We ran r2SCAN meta-GGA on the (010) surface of ScAlO3 (P21/m) (11.3 Å film) and found that its surface energy is 1.7 J/m².